DFT results

ordered Ti₁.₅Zr₁.₅Au (No. 155)
functional: r2SCAN
calculated density: 9.000 g cm⁻³
mean nearest-neighbour distance: 2.725 Å
length of lattice vector a: 7.496 Å
lattice constant c: 9.229 Å
mean bond length between the Zr site and its 14 nearest neighbours: 3.094 Å

Ag₂AlBTe₄ (No. 82)
functional: PBEsol
calculated density: 5.957 g cm⁻³
mean nearest-neighbour distance: 2.442 Å
length of lattice vector a: 6.114 Å
lattice constant c: 11.39 Å
⟨dNN⟩ for Te: 2.283 Å

In2CuO4 (I4/mmm)
functional: r2SCAN
calculated density: 7.406 g cm⁻³
mean nearest-neighbour distance: 1.957 Å
length of lattice vector a: 3.698 Å
lattice constant c: 11.71 Å
mean bond length between the In site and its 9 nearest neighbours: 2.512 Å

ordered LuGaSi₀.₅Ge₁.₅O₇ (No. 12)
functional: r2SCAN
calculated density: 7.308 g cm⁻³
mean nearest-neighbour distance: 1.880 Å
length of lattice vector a: 11.57 Å
unit cell dimension b: 6.807 Å
lattice constant c: 6.696 Å
conventional unit cell angle β: 124.2 °

ordered In₀.₂₅Ga₀.₇₅P₀.₅Sb₀.₅ (No. 156)
functional: r2SCAN
calculated density: 5.053 g cm⁻³
mean nearest-neighbour distance: 2.510 Å
length of lattice vector a: 4.168 Å
lattice constant c: 13.75 Å
mean bond length between the Ga site and its 4 nearest neighbours: 2.563 Å

V₆Nb (No. 148)
functional: r2SCAN
calculated density: 6.770 g cm⁻³
mean nearest-neighbour distance: 2.530 Å
length of lattice vector a: 11.31 Å
lattice constant c: 2.647 Å
mean bond length between the V site and its 8 nearest neighbours: 2.619 Å

stannite Cu₂CdSnSe₄ (No. 121)
functional: r2SCAN
calculated density: 5.699 g cm⁻³
mean nearest-neighbour distance: 2.472 Å
length of lattice vector a: 5.852 Å
lattice constant c: 11.47 Å
mean bond length between the Cd site and its 4 nearest neighbours: 2.661 Å
measured: density 5.77 g/cm³ (stannite, 298 K), a = 5.834 Å (tetragonal)

ordered In₀.₇₅Ga₀.₂₅S (No. 6)
functional: PBEsol
calculated density: 5.062 g cm⁻³
mean nearest-neighbour distance: 2.455 Å
unit cell dimension b: 3.861 Å
lattice constant c: 10.43 Å
conventional unit cell angle β: 90.33 °
average distance from In to its 4 nearest neighbors: 2.591 Å

SrCaGe (No. 216)
functional: r2SCAN
calculated density: 3.252 g cm⁻³
mean nearest-neighbour distance: 3.215 Å
length of lattice vector a: 7.424 Å
mean bond length between the Ge site and its 8 nearest neighbours: 3.215 Å

TaNbPt (Fmmm)
functional: r2SCAN
calculated density: 14.71 g cm⁻³
mean nearest-neighbour distance: 2.685 Å
length of lattice vector a: 5.183 Å
unit cell dimension b: 8.968 Å
lattice constant c: 9.110 Å
mean bond length between the Pt site and its 10 nearest neighbours: 2.716 Å

HgPb₃S₂Se₂ (No. 25)
functional: r2SCAN
calculated density: 7.824 g cm⁻³
mean nearest-neighbour distance: 2.829 Å
length of lattice vector a: 4.279 Å
unit cell dimension b: 5.959 Å
lattice constant c: 8.693 Å
mean bond length between the Pb site and its 4 nearest neighbours: 2.956 Å

CrBiO₄ (No. 15)
functional: r2SCAN
calculated density: 7.136 g cm⁻³
mean nearest-neighbour distance: 1.823 Å
length of lattice vector a: 7.190 Å
unit cell dimension b: 11.70 Å
lattice constant c: 5.082 Å
conventional unit cell angle β: 134.9 °